DFT results

crystal & symmetry & system & functional & remark & energy relative to the P-3m1 (form 1) structure [meV/atom] \\
\hline
Y2SrS3 & No. 164 & P-3m1 starting geometry (form 2) & HSE & doubtful: it includes the strain energy of another functional's geometry & -8.680 \\